Q: What does HSE06 give for the Tl2HgBr4 (1 1 0) surface in C2/m (8.4 Å thick film)?
A: The calculated band-gap energy is 3.83 eV.

Task: estimate the TM result for a neutral iridium monovacancy (next to 2 Fe, 8 Ir and 2 Pt) in FeIr6Pt in P4/mmm (cell size N_atoms = 32).
Answer: density of electronic states g(E) within roughly 0.4 eV on either side of the Fermi level 1.105 states/eV per atom, near-EF spin polarization 15.22 % and largest on-site spin moment 2.638 Bohr magnetons

Task: estimate the PBEsol result for the Fe4Co (10-11) surface in P-3m1 (8.4 Å thick film) (remark: doubtful).
Answer: density of electronic states g(E) within roughly 0.2 eV on either side of the Fermi level 1.440 states/eV per atom, near-EF spin polarization -6.01 % and largest on-site spin moment 2.624 Bohr magnetons

Q: What does r²SCAN give for LaYNiCu in F-43m?
A: The formation energy from the elements is -0.19 eV atom⁻¹.

Q: What does TM give for a neutral Np interstitial in NpAs2 in P4/nmm (24-atom cell, Np-rich) (remark: doubtful: it includes the strain energy of another functional's geometry)?
A: The energy of formation is 2.88 eV.

Task: estimate the OFR2 result for MgLa2CBi in P4/mmm.
Answer: density of electronic states g(E) within roughly 0.4 eV on either side of the Fermi level 0.458 states/eV per atom

Task: estimate the HSE06 result for the Os2B3 (10-10) surface in P6_3/mmc (5.1 Å thick film).
Answer: calculated band-gap energy 0.00 eV

Q: What does LDA give for a (110) thin film of ordered MgZr0.5Ti0.5 (ca. 8 Å thick, outermost magnesium exchanged for silver)?
A: The magnetization M is 0.00 μ_B/atom.

Q: What does r²SCAN give for IrPTe in P213?
A: The a is 6.063 angstrom.

Q: What does PBEsol give for CrRu8 in I4/mmm?
A: The density of electronic states g(E) within roughly 0.4 eV on either side of the Fermi level is 1.152 states/eV per atom.

Task: estimate the AM05 result for a tantalum-for-scandium substitution in rock salt ScS (1 in every 16 substituted).
Answer: density of electronic states g(E) within roughly 0.4 eV on either side of the Fermi level 0.578 states/eV per atom

Task: estimate the r²SCAN result for a neutral ruthenium monovacancy (next to 2 Pt and 10 Ru) in Ru5Pt in P-62m (cell size N_atoms = 36).
Answer: average outward displacement of the defect's nearest neighbors -0.008 angstrom and largest atomic shift in the host crystal 0.051 angstrom

Q: What does r²SCAN give for the (001) surface of Ba2TaN3 in C2/c (13.2 Å film)?
A: The ionisation energy is 3.63 eV.

Task: estimate the LDA result for a fluorine-for-oxygen substitution (next to 3 Al and 1 Mg) in Mg2GaAl3O8 in R3m (1 in every 32 substituted) (remark: doubtful: it includes the strain energy of another functional's geometry).
Answer: ΔE_sub 1.54 eV

Task: estimate the HSE06 result for the (101) surface of Nb5VW4 in P4/mmm (6.3 Å film).
Answer: density of electronic states g(E) within roughly 0.2 eV on either side of the Fermi level 0.768 states/eV per atom

Task: estimate the r²SCAN result for the (010) surface of Pd3Ag4 in Immm (5.9 Å film).
Answer: calculated band-gap energy 0.00 eV

Task: estimate the LDA result for the neutral oxygen self-interstitial in Ra2ScPtO6 in Fm-3m (40-atom supercell, referenced to the pure elements) (remark: doubtful: it includes the strain energy of another functional's geometry).
Answer: energy of formation 2.97 eV

Task: estimate the r²SCAN result for a phosphorus-for-sulfur substitution (next to 1 Mo and 2 Nb) in a sheet of NbMoS2Se2 (1 in every 12 substituted).
Answer: ΔE_sub 1.96 eV

Q: What does PBEsol+DMFT give for the RbNiBr3 (10-10) surface in P6_3/mmc (12.5 Å thick film) (remark: not the ground state)?
A: The largest local d moment surviving at long times in the paramagnet is 1.880 Bohr magnetons and the maximum equal-time d-shell moment is 1.913 Bohr magnetons.

Task: estimate the r2SCAN+D3(BJ)-ATM result for a neutral Th vacancy in ThZrTiO6 in Cm (36-atom cell, from the pure elements).
Answer: energy of formation 19.52 eV

Task: estimate the r²SCAN result for neutral lithium in an interstitial position in SrSnF6 in P312 (24-atom supercell, referenced to the pure elements) (remark: doubtful).
Answer: energy of formation -1.07 eV

Task: estimate the r²SCAN result for Ti2AgAl3 in Cmmm.
Answer: a 3.955 angstrom, lattice constant b 12.42 angstrom, length of lattice vector c 3.919 angstrom, theoretical density 4.910 g/cm^3, average distance from each atom to its closest neighbor 2.784 angstrom and min. internuclear distance 2.784 angstrom

Task: estimate the BEEF-vdW result for a neutral magnesium monovacancy (next to 3 Ag, 1 Mg and 12 Zn) in Mg3AgZn8 in P3m1 (36-atom supercell, referenced to the pure elements).
Answer: energy of formation 0.96 eV

Task: estimate the PBEsol result for NbCr6Sn5Ge in P-6m2.
Answer: density of electronic states g(E) within roughly 0.4 eV on either side of the Fermi level 1.185 states/eV per atom

Q: What does PET-MAD-S 1.6 (machine-learned potential) give for the Ag9Cu (1 1 0) surface in P4/m (18.0 Å thick film)?
A: The γ_surf is 1.18 J/m^2.

Task: estimate the r²SCAN result for the MnPdTe4 (0 1 0) surface in C2/m (4.0 Å thick film) (remark: doubtful).
Answer: γ_surf 0.34 J/m^2

Q: What does PET-OMat-S (machine-learned potential) give for a neutral hafnium antisite on the indium site in HfFeRhIn in F-43m (32-atom supercell, referenced to the pure elements)?
A: The energy of formation is -1.00 eV.

Task: estimate the HSEsol result for the La3Ag4Sn2Ge2 (1 1 0) surface in C2/m (19.4 Å thick film).
Answer: density of electronic states g(E) within roughly 0.2 eV on either side of the Fermi level 0.337 states/eV per atom

Task: estimate the r²SCAN result for Cs2WOBr2Cl3 in Fmm2.
Answer: formation energy from the elements -1.75 eV atom⁻¹

Task: estimate the HSE06 result for the ordered MgS0.5Te0.5 (1 1 0) surface in I-42d (8.6 Å thick film).
Answer: average distance from each atom to its closest neighbor 2.484 angstrom, distance between the top and bottom atomic planes of the slab 6.970 angstrom and min. internuclear distance 2.356 angstrom

Q: What does r²SCAN give for Fe2CoAl in F-43m (remark: doubtful)?
A: The average volume per atom is 11.7 Å3/atom.

Q: What does HSE06 give for a tungsten-for-magnesium substitution in anti-bixbyite Mg3N2 (1 in every 24 substituted)?
A: The ΔE_sub is 4.53 eV.